ordered HgW1.5Mo0.5Se3S (P-3m1), temperature: 600, bands: hse06 / Boltzmann transport with scattering in proportion to the density of states (r2SCAN's bands fitted to HSE06's, with spin-orbit coupling) / thermopower of the undoped material at 600 K with DOS-proportional scattering: 298 μV/K
Al2GeO9Ti2 (C2/c), temperature: 300 / HSE / lattice thermal conductivity (LTC) along the highest-LTC direction, HSE06-BTE, 300 K: 7.30 W/m·K / κL,avg (300 K, isotopically pure, BTE, HSE06): 6.85 W/m·K / Γ_4ph/Γ_total of heat-carrying modes (300 K, BTE, HSE06): 5.2 % / phonon mean free path at 50% cumulative lattice thermal conductivity at room temperature (BTE, HSE06): 39.4 nm / κL along a at room temperature (HSE06, BTE): 7.07 W/m·K / κ_lat along the b axis at room temperature from the phonon Boltzmann equation in HSE06: 6.52 W/m·K
niobium diboride (I41/amd) / LDA / shear modulus: 225 GPa / Young's modulus of elasticity: 547 GPa [lab value: NbB2 (P6/mmm): Young's modulus = 630 GPa]
As2CaGe2 (R-3m) / r²SCAN / ΔHf: -0.47 eV atom⁻¹